With RPBE-D3//r2SCAN+rVV10, we obtain for HI adsorbed on Si0.5Ge0.5(100)-(2×1), with one H on each dimer atom (coverage 0.82 per nm², intact) (remark: not checked against measurements; one random arrangement of the alloy) an adsorption energy (negative if bound) of -0.22 eV.
Calculations on sulfur adatom on the bare monoclinic ZrO2 (-111) facet (θ = 0.75 nm⁻²) with RPBE-D3//r2SCAN+rVV10 (remark: not checked against measurements) yield an adsorption energy (negative if bound) of -2.41 eV.
With RPBE-D3//r2SCAN+rVV10, we obtain for benzotriazole adsorbed on amorphous Si3N4 with 4.3 NH2 and 4.3 NH per nm² (adsorbed as the whole molecule, 0.86 per square nanometre) (remark: not checked against measurements; one small patch, and a learned potential made the glass; the surface is metastable, as it has a lower form) an adsorption energy (negative if bound) of -1.07 eV.
Calculations on HCN on C/Ir(111) at an C precoverage of 3.9 atoms/nm² (cell cross-section 1.03 nm^2) with RPBE//rev-vdW-DF2 (remark: the same calculation in rev-vdW-DF2 missed its lab check on clean surfaces; the search may have missed a lower arrangement of the layer) yield an adsorption energy E_ads (negative = bound) of -0.44 eV and an adsorption energy penalty vs. the clean surface (positive = weaker binding) of 0.23 eV.
Calculations on atomic H adsorbed on diamond(100)-(2×1), with one H on each dimer atom (θ = 0.99 nm⁻²) with ωB97M-V//r2SCAN+rVV10 (remark: not checked against measurements) yield an adsorption energy (negative if bound) of 0.04 eV and an energy of adsorption from half an isolated H2 molecule of 2.39 eV.
With RPBE-D3//r2SCAN+rVV10, we obtain for atomic F adsorbed on amorphous Al2O3 with 7.2 F per nm² (θ = 0.90 nm⁻²) (remark: not checked against measurements; one small patch, and a learned potential made the glass; the surface is metastable, as it has a lower form; a bond of the surface opens) an adsorption energy (negative if bound) of -2.53 eV and an energy of adsorption from half an isolated F2 molecule of -1.55 eV.
With r2SCAN+rVV10, we obtain for SiH4 on unpassivated GaN(10-10) (adsorbed as the whole molecule, 1.01 per square nanometre) (remark: not checked against measurements; at best metastable, as a reacted form is lower in r2SCAN+rVV10) an adsorption energy (negative if bound) of -0.50 eV.
Calculations on H2 adsorbed on α-cristobalite SiO2(101) with 4.9 Si-CH3 per nm² (adsorbed as the whole molecule, 0.61 per square nanometre) with HSE06-D3//r2SCAN+rVV10 (remark: not checked against measurements) yield an adsorption energy (negative if bound) of -0.08 eV.
With HSE06-D3//r2SCAN+rVV10, we obtain for HBr on the fluorinated β-Ga2O3(010) surface carrying 2.9 terminal and 8.7 bridging F atoms per nm² (adsorbed as the whole molecule, 0.73 per square nanometre) (remark: not checked against measurements; the surface is metastable, as it has a lower form; at best metastable, as a reacted form is lower in r2SCAN+rVV10) an adsorption energy (negative if bound) of -0.67 eV.
Calculations on HCl adsorbed on bare anatase TiO2(101) (coverage 0.86 per nm², intact) with RPA@PBEsol//r2SCAN+rVV10 (remark: not checked against measurements) yield an adsorption energy (negative if bound) of -0.40 eV.
With rev-vdW-DF2//r2SCAN+rVV10, we obtain for O3 adsorbed on hydroxylated wurtzite ZnO(10-10), with 3.0 terminal OH, 3.0 bridging OH and 3.0 H2O per nm² (adsorbed as the whole molecule, 0.75 per square nanometre) (remark: not checked against measurements; the gap nearly closes, so it's sensitive to the cell and method) an adsorption energy (negative if bound) of -0.30 eV.
With r2SCAN+rVV10//rev-vdW-DF2, we obtain for Rh(acac)(cod) adsorbed on Rh(211) (acac: acetylacetonate, cod: 1,5-cyclooctadiene) (remark: the same calculation in rev-vdW-DF2 missed its lab check; the slab's lower magnetic state isn't used) an adsorption energy E_ads (negative = bound) of -3.62 eV and an energy of formation from Rh(s), CH4(g), H2O(g) and H2(g) of 11.54 eV.
Calculations on Mo(CO)6 on Si-terminated tetragonal MoSi2(112) with 15.7 preadsorbed Si atoms/nm² (cell cross-section 1.65 nm^2) with r2SCAN+rVV10//rev-vdW-DF2 (remark: the same calculation in rev-vdW-DF2 missed its lab check on clean surfaces; the surface itself rearranges; the layer rearranges into a lower form than its reference; the search may have missed a lower arrangement of the layer; the layer is metastable) yield an adsorption energy E_ads (negative = bound) of -1.09 eV.
Calculations on MoO2Cl2 on TiN(111) capped by 1 ML O in the N lattice sites of the next layer (adsorbed as the whole molecule, 1.08 per square nanometre) with vdW-DF2 (remark: not checked against measurements; an idealized termination; a bond of the surface opens) yield an adsorption energy (negative if bound) of -1.72 eV.
Calculations on atomic H adsorbed on bare C54-TiSi2(001) (θ = 0.64 nm⁻²) with rev-vdW-DF2 (remark: not checked against measurements; the thin slab distorts; the surface is metastable, as it has a lower form) yield an adsorption energy (negative if bound) of -2.65 eV and an energy of adsorption from half an isolated H2 molecule of -0.22 eV.
Calculations on CO on O/Mo(110) at an O precoverage of 11.4 atoms/nm² (cell cross-section 1.75 nm^2) with r2SCAN+rVV10//rev-vdW-DF2 (remark: the same calculation in rev-vdW-DF2 missed its lab check on clean surfaces; the layer rearranges into a higher form than its reference, and a lower one may exist; the layer has a lower arrangement that the search missed) yield an adsorption energy E_ads (negative = bound) of -1.49 eV.
Calculations on Hf(OtBu)4 adsorbed on hydroxylated monoclinic HfO2(-111), with 2.3 terminal OH and 2.3 bridging OH per nm² (adsorbed as the whole molecule, 0.57 per square nanometre) with rev-vdW-DF2//r2SCAN+rVV10 (remark: not checked against measurements) yield an adsorption energy (negative if bound) of -2.24 eV.
Calculations on atomic N adsorbed on bare θ-TaN(0001), ending in Ta (θ = 1.12 nm⁻²) with RPBE (remark: the same calculation in r2SCAN+rVV10 missed its lab check; the surface is metastable, as it has a lower form) yield an adsorption energy (negative if bound) of -7.42 eV and an energy of adsorption from half an isolated N2 molecule of -2.35 eV.
Calculations on Zr(MeCp)2Me(OMe) adsorbed on bare Cu(111) (adsorbed as the whole molecule, 0.67 per square nanometre) with rev-vdW-DF2 (remark: the same calculation in r2SCAN+rVV10 missed its lab check) yield an adsorption energy (negative if bound) of -0.93 eV.
With RPBE-D3//r2SCAN+rVV10, we obtain for GeCl4 adsorbed on Si(100)-(2×1), with one Cl on each dimer atom (coverage 0.85 per nm², intact) (remark: not checked against measurements) an adsorption energy (negative if bound) of -0.26 eV.
With RPBE//rev-vdW-DF2, we obtain for CH3NNH on Pt(111) (remark: the same calculation in rev-vdW-DF2 missed its lab check) an adsorption energy E_ads (negative = bound) of -0.62 eV and a ΔE_form with CH4, NH3 and H2 gases as the energy reference of 3.31 eV.
With r2SCAN+rVV10//rev-vdW-DF2, we obtain for Ru(C6H6)(chd) adsorbed on Ru(0001) precovered with 3.8 NH per nm² (1.59 nm² cell, chd: 1,3-cyclohexadiene) (remark: the same calculation in rev-vdW-DF2 missed its lab check on clean surfaces) an adsorption energy E_ads (negative = bound) of -1.49 eV and an adsorption energy penalty vs. the clean surface (positive = weaker binding) of 0.66 eV.
With r2SCAN+rVV10, we obtain for tBuOH adsorbed on bare NiSi(010), in the setting Pnma, whose b is the shortest axis (adsorbed as the whole molecule, 0.89 per square nanometre) (remark: not checked against measurements; the thin slab distorts; the surface is metastable, as it has a lower form) an adsorption energy (negative if bound) of -1.33 eV.
Calculations on adsorbed CH2CHCHCCH2 on the Si-terminated (011) facet of PtSi (axes chosen so that b < a < c) with optB88-vdW//rev-vdW-DF2 (remark: the same calculation in rev-vdW-DF2 missed its lab check) yield an adsorption energy E_ads (negative = bound) of -2.93 eV and a formation energy relative to CH4(g) and H2(g) of 4.17 eV.